Simulation summary

rhombohedral Mg2TiGeSe6 (space group No. 146) | r2SCAN (remark: without LO-TO splitting) | highest Γ-point phonon frequency: 273 cm-1
trigonal HfZrPtSe6 (space group No. 156) | optPBE-vdW | E_form: -1.04 eV/atom
tetragonal PtNiSi (space group No. 131) | PBEsol | atomic volume: 13.8 Å3/atom
rhombohedral SnB2TiS6 (space group No. 148), -0.5% biaxial strain in the (0001) plane | PET-OMat-S (machine-learned potential) | E(ε) − E(0): 0.317 meV atom⁻¹ | average in-plane normal stress (+ tensile, − compressive): -0.468 GPa